Q: What does HSE give for monoclinic Cu2ZnSiS2Te2 [#5]?
A: The distance from silicon to the closest atom in its first coordination shell is 2.168 Å and the first-shell Si bond distance (max.) is 2.168 Å.